First-principles data

Si(100)-(2×1)-H with singly H-terminated dimer atoms, reaction Si-H* + SiMe3Cl → Si-Cl* + SiHMe3 (ligand's swap with surface hydrogen), A = 1.18 nm² per surface cell by r2SCAN+rVV10 -> r(Si-Cl), bond formed, in the product geometry 2.08 Å